Calculated properties

Task: estimate the r2SCAN+rVV10 result for Ir cluster with 5 atoms on Cu(111) (lowest heaped or upright form).
Answer: shortest Ir-Ir distance within the cluster 2.43 Å, shortest distance to a surface Cu atom 2.50 Å, net Bader charge on the cluster -0.62 e, net Hirshfeld spin moment on the cluster 3.7 μB and adhesion energy against the free cluster frozen in this shape (positive if bound) 10.36 eV

Task: estimate the r2SCAN+rVV10 result for the Ir cluster of 6 atoms on the hydroxylated α-Al2O3(0001) surface, with 15.3 bridging OH per nm² (lowest heaped or upright form).
Answer: shortest Ir-Ir distance within the cluster 2.30 Å, shortest distance to a surface O atom 2.18 Å, net Bader charge on the cluster -0.16 e, net Hirshfeld spin moment on the cluster 0.0 μB and adhesion energy against the free cluster frozen in this shape (positive if bound) 3.81 eV

Q: What does r2SCAN+rVV10 give for a 4-atom Ir cluster on the bare m-HfO2(-111) surface (lowest heaped or upright form)?
A: The shortest Ir-Ir distance within the cluster is 2.39 Å, the shortest distance to a surface O atom is 2.11 Å, the net Bader charge on the cluster is -0.09 e, the net Hirshfeld spin moment on the cluster is 1.8 μB and the adhesion energy against the free cluster frozen in this shape (positive if bound) is 7.97 eV.